Simulation summary

amorphous SiO2 with 4.1 OH per nm², surface O atom (bonded to Si, and to Si of the adsorbate; 0.4 Å below the adsorbate-free surface's top heavy atom) beside the adsorbed product of the step O-H* + SiH(NMe2)3 → O-SiH(NMe2)2* + HNMe2, coverage 0.69 per nm²; HSE06 ΔSCF on r2SCAN+rVV10 geometries (remark: its lab check passed, but had no case like this; one small patch, and a learned potential made the glass; the surface is metastable, as it has a lower form; the product may have lower forms); core-level O 1s binding energy (from the vacuum level of the adsorbate-free surface, calibrated to one measured line) 537.99 eV; core-level O 1s binding-energy shift (relative to the substrate's own line) -0.18 eV